DFT results

| formula | system | method | remark | result |
|---|---|---|---|---|
| amorphous 3:1:1 indium-gallium-zinc oxide | O atom (bonded to 4 In; 3.93 Å from the defect) at an O vacancy (charge 0; the missing O was bonded to 3 In; nearest metals In at 1.7 Å, In at 1.8 Å, In at 2.2 Å, In at 3.2 Å and Ga at 3.6 Å) | HSE06 on r²SCAN geometries | such values missed their lab check; a learned potential made the glass | quadrupole coupling C_Q of ¹⁷O 2.63 MHz |
| amorphous 1:1:4 indium-gallium-zinc oxide | O atom (bonded to 2 In and 2 Zn; 3.98 Å from the defect) at interstitial H (charge -1; as H on metal; nearest metals Ga at 1.6 Å, Zn at 2.6 Å, Zn at 2.9 Å, Zn at 3.0 Å and Zn at 3.0 Å) | LAK on r²SCAN geometries | such values missed their lab check; a learned potential made the glass; usually not the lowest form at this charge | quadrupole coupling C_Q of ¹⁷O -3.50 MHz |
| amorphous In-Ga-O with In:Ga = 1:1 | O atom (bonded to 3 In and 1 Ga; 3.30 Å from the defect) at interstitial H (charge +1; as a hydroxyl; nearest metals Ga at 2.3 Å, Ga at 2.3 Å, Ga at 2.5 Å, Ga at 2.9 Å and In at 3.2 Å) | r2SCAN | such values missed their lab check; a learned potential made the glass | quadrupole coupling C_Q of ¹⁷O -3.70 MHz; field-gradient asymmetry η 0.19 |
| amorphous Ga-Zn oxide (Ga:Zn = 1:5) | O atom (bonded to 4 Zn; 2.64 Å from the defect) at an O vacancy (charge +2; the missing O was bonded to 4 Zn; nearest metals Zn at 2.1 Å, Zn at 2.3 Å, Zn at 2.3 Å, Zn at 2.4 Å and Zn at 2.9 Å) | LAK on r²SCAN geometries | such values missed their lab check; a learned potential made the glass | quadrupole coupling C_Q of ¹⁷O 3.04 MHz |
| amorphous 2:1:1 indium-gallium-zinc oxide | O atom (bonded to 2 In, 1 Ga and 1 Zn at 2.03 to 2.15 Å), undefected host, quenched structure no. 1 | LAK on r²SCAN geometries | such values missed their lab check; a learned potential made the glass | quadrupole coupling C_Q of ¹⁷O 2.49 MHz |
| amorphous InGaZnO₄ | O atom (bonded to 2 Ga; to 3 Ga without the defect; 1.71 Å from the defect) at interstitial H (charge -1; as a hydroxyl; nearest metals Zn at 2.3 Å, Ga at 2.3 Å, Ga at 2.5 Å, Ga at 2.6 Å and Zn at 2.9 Å) | LAK on r²SCAN geometries | such values missed their lab check; a learned potential made the glass; it may ionize in a larger cell; metals trap two of the electrons, and in HSE06 such forms are almost never as stable as charge +1 | quadrupole coupling C_Q of ¹⁷O -4.31 MHz |
| amorphous In-Ga-O with In:Ga = 3:1 | O atom (bonded to 4 In; 2.71 Å from the defect) at an O vacancy (charge +2; the missing O was bonded to 4 In and 1 Ga; nearest metals Ga at 2.2 Å, In at 2.2 Å, In at 2.4 Å, In at 2.5 Å and In at 2.6 Å) | LAK on r²SCAN geometries | such values missed their lab check; a learned potential made the glass; includes a lasting rearrangement of the glass | quadrupole coupling C_Q of ¹⁷O 2.90 MHz |
| amorphous In-Ga-Zn oxide (In:Ga:Zn = 1:1:2) | O atom (bonded to 3 In and 1 Zn; 3.09 Å from the defect) at an O vacancy holding two H (charge +2; as one H on metal and a hydroxyl; the missing O was bonded to 3 In and 1 Zn; nearest metals Zn at 1.9 Å, In at 2.0 Å, In at 2.3 Å, In at 2.9 Å and Zn at 3.7 Å) | r2SCAN | such values missed their lab check; a learned potential made the glass | quadrupole coupling C_Q of ¹⁷O -2.28 MHz; field-gradient asymmetry η 0.42 |